First-principles data

rev-vdW-DF2 predicts that scission of surface-bound Ir(CH2CHCH2)(CO)3 into surface-bound Ir(CO)3 and CH2CHCH2 on Ir(111) predosed with O to 7.4 atoms/nm² (1.61 nm² cell) (remark: this method missed its lab check on clean surfaces' barriers; a ligand is bound by another atom than usual; an adsorbed state may be short-lived; the barrier may be far too high, as the path may not begin at the reactant's lowest pose; a lower path, on which other bonds change too, may exist) has a transition-state energy relative to the adsorbed reactant of 1.61 eV.
r2SCAN+rVV10//rev-vdW-DF2 predicts that the surface step Rh(acac)3* → Rh(CH3C(O)CHC(CH2)O)(acac)2* + H* on a slab of Rh(211) carrying 5.6 preadsorbed Al atoms per nm² (1.78 nm² cell, acac: acetylacetonate) (remark: the same calculation in rev-vdW-DF2 missed its lab check on clean surfaces' barriers; the slab's lower magnetic state isn't used) has a transition-state energy relative to the adsorbed reactant of 0.40 eV, a saddle-point energy with respect to the gaseous reactant of -3.29 eV and a ΔE_TS relative to the clean surface (gas-phase reference for both) of -0.03 eV.
RPBE//rev-vdW-DF2 predicts that the reaction CH3OH* → CH3* + OH* on Ru(0001) precovered with 1.3 cod per nm² (1.59 nm² cell, cod: 1,5-cyclooctadiene) has a transition-state energy relative to the adsorbed reactant of 1.60 eV, a reverse E_a relative to isolated adsorbed products of 1.97 eV and a saddle-point energy with respect to the gaseous reactant of 1.63 eV.
optB88-vdW//rev-vdW-DF2 gives the reaction MoO2Br2* → MoO2Br* + Br* on Si-terminated Mo5Si3(110) (remark: the same calculation in rev-vdW-DF2 missed its lab check; the barrier may be too low, as DFT didn't follow the whole path; it probably has a faster way to split) a transition-state energy relative to the adsorbed reactant of 0.42 eV and a saddle-point energy with respect to the gaseous reactant of -2.43 eV.
optB88-vdW//rev-vdW-DF2 predicts that the surface reaction CH3CH2I_ads → CH2CH2I_ads + H_ads on Mo(110) with 8.9 × 10¹⁴ cm⁻² of preadsorbed Cl (1.12 nm² cell) (remark: the same calculation in rev-vdW-DF2 missed its lab check on clean surfaces' barriers; the barrier may be too high, as the path starts above the reactants' lowest state; the layer rearranges into a higher form than its reference, and a lower one may exist) has a transition-state energy relative to the adsorbed reactant of 1.87 eV and a saddle-point energy with respect to the gaseous reactant of 1.43 eV.
rev-vdW-DF2 gives the reaction SiH3N(C(CH3)(NCH3))(CH3)* → SiH2N(C(CH3)(NCH3))(CH3)* + H* on Co/Si-terminated CoSi2(110) (remark: this method missed its lab check; it probably has a faster way to split) a transition-state energy relative to the adsorbed reactant of 0.17 eV and a saddle-point energy with respect to the gaseous reactant of -0.86 eV.
r2SCAN+rVV10//rev-vdW-DF2 predicts that the reaction SiH4* → SiH3* + H* on Si-terminated NiSi2(111) precovered with 1.7 PF3 per nm² (1.15 nm² cell) (remark: the same calculation in rev-vdW-DF2 missed its lab check on clean surfaces' barriers) has a transition-state energy relative to the adsorbed reactant of 0.68 eV, a saddle-point energy with respect to the gaseous reactant of 0.45 eV and a ΔE_TS relative to the clean surface (gas-phase reference for both) of -0.11 eV.
optB88-vdW//rev-vdW-DF2 gives the reaction Zr(CH3)CpCl2* → ZrCpCl2* + CH3* on Al-terminated D023-ZrAl3(110) (remark: the same calculation in rev-vdW-DF2 missed its lab check) a transition-state energy relative to the adsorbed reactant of 0.04 eV.
rev-vdW-DF2 predicts that SiI3CH3(ads) → SiI2CH3(ads) + I(ads) on Ti5Si3(0001) with mixed Si/Ti termination (remark: this method missed its lab check; the program warned about an electronic state; it probably has a faster way to split; DFT didn't follow the whole path) has a transition-state energy relative to the adsorbed reactant of 0.19 eV and a saddle-point energy with respect to the gaseous reactant of -1.62 eV.
r2SCAN+rVV10//rev-vdW-DF2 predicts that the fragmentation of surface-bound Si3H8 into SiH3SiH2 and SiH3 adsorbates on Si-terminated TaSi2(10-12) after preadsorption of 7.9 × 10¹⁴ Br atoms/cm² (1.53 nm² cell) (remark: the same calculation in rev-vdW-DF2 missed its lab check on clean surfaces' barriers; the surface itself rearranges; an adsorbed state may be short-lived; it may split as it lands; the layer has a lower arrangement that the search missed; the layer rearranges into a higher form than its reference, and a lower one may exist; may include a further rebuilding of the surface; only an estimate, as no saddle converged) has a transition-state energy relative to the adsorbed reactant of 2.80 eV.
RPBE//rev-vdW-DF2 predicts that CH3OH* → CH3* + OH* on the Si-terminated HfSi(210) surface (b < c < a) has a transition-state energy relative to the adsorbed reactant of 1.21 eV and a saddle-point energy with respect to the gaseous reactant of 0.60 eV.
r2SCAN+rVV10//rev-vdW-DF2 gives the dissociation step Mo(NH)(PF3)3(ad) → Mo(NH)(PF3)2(ad) + PF3(ad) on β-Mo2N(001) with mixed Mo/N termination (remark: the same calculation in rev-vdW-DF2 missed its lab check; only an estimate, as no saddle converged; the top lies below the separated reactants or products) a transition-state energy relative to the adsorbed reactant of -0.09 eV.
RPBE//rev-vdW-DF2 predicts that the reaction SiH4* → SiH3* + H* on Si-terminated Mo3Si(110) precovered with 17.7 Si per nm² (1.35 nm² cell) (remark: the saddle has no imaginary mode on a rigid slab; the search may have missed a lower arrangement of the layer; the reactant is unbound in this method, so this means little) has a transition-state energy relative to the adsorbed reactant of 0.87 eV.
r2SCAN+rVV10//rev-vdW-DF2 gives SiH2Cl2* → SiHCl2* + H* on NiSi(111) (Ni/Si-terminated) with 0.6 nm⁻² of preadsorbed 1,4-diisopropyl-1,4-diazabutadiene (1.54 nm² cell, iPr-dad: 1,4-diisopropyl-1,4-diazabutadiene) (remark: the same calculation in rev-vdW-DF2 missed its lab check on clean surfaces' barriers) a transition-state energy relative to the adsorbed reactant of 0.32 eV, a reverse E_a relative to isolated adsorbed products of 1.92 eV and a saddle-point energy with respect to the gaseous reactant of -0.15 eV.
RPBE//rev-vdW-DF2 predicts that the reaction Al(C2H5)(acac)* → Al(C2H5)* + acac* on Al/Cu-terminated θ-CuAl2(101) (acac: acetylacetonate) has a transition-state energy relative to the adsorbed reactant of 0.97 eV.
RPBE//rev-vdW-DF2 gives the reaction Si2Cl6* → 2 SiCl3* on Si-terminated tetragonal MoSi2(112) precovered with 16.9 Si per nm² (1.24 nm² cell) (remark: the surface itself rearranges; the layer rearranges into a lower form than its reference; the layer has a lower arrangement that the search missed; counts from the reactant's rearranged layer; a lower path, on which other bonds change too, may exist; DFT didn't follow the whole path; the reactant is unbound in this method, so this means little) a transition-state energy relative to the adsorbed reactant of 1.08 eV.
optB88-vdW//rev-vdW-DF2 gives the reaction Ni(CH3CH(CH3)NCHCHNC(CH3)CH3)* → Ni* + CH3CH(CH3)NCHCHNC(CH3)CH3* on Al-terminated Ni2Al3(10-11) (remark: the same calculation in rev-vdW-DF2 missed its lab check) a transition-state energy relative to the adsorbed reactant of 0.47 eV.
RPBE//rev-vdW-DF2 predicts that the reaction AlH(dmap)* → AlH* + dmap* on Al-terminated NiAl(100) (dmap: 1-dimethylamino-2-propoxide) has a transition-state energy relative to the adsorbed reactant of 1.46 eV.
rev-vdW-DF2 gives HCN* → CN* + H* on Pt(111) (remark: this method missed its lab check) a transition-state energy relative to the adsorbed reactant of 0.97 eV and a saddle-point energy with respect to the gaseous reactant of -0.15 eV.
RPBE//rev-vdW-DF2 gives the reaction Hf(cyclo[CCHCHCHCH])(Cp)* → Hf(Cp)* + cyclo[CCHCHCHCH]* on Hf/N-terminated HfN(100) (remark: DFT didn't follow the whole path) a transition-state energy relative to the adsorbed reactant of 1.49 eV.
rev-vdW-DF2 predicts that the reaction Ni(CH2CHCH2)(Cp)* → Ni(CH2CCH2)(Cp)* + H* on Ni-terminated δ-Ni2Si(100) (axes b < a < c) precovered with 2.9 N(CH3)2 per nm² (1.05 nm² cell) (remark: this method missed its lab check on clean surfaces' barriers; the layer rearranges into a higher form than its reference, and a lower one may exist; an adsorbate's ring lies on the surface, and has nearly left its metal) has a transition-state energy relative to the adsorbed reactant of 1.10 eV.
RPBE//rev-vdW-DF2 gives the elementary step SiHF3* → SiF3* + H* on the Si-terminated ZrSi2(021) surface, axes c < a < b a transition-state energy relative to the adsorbed reactant of 0.53 eV and a saddle-point energy with respect to the gaseous reactant of 0.60 eV.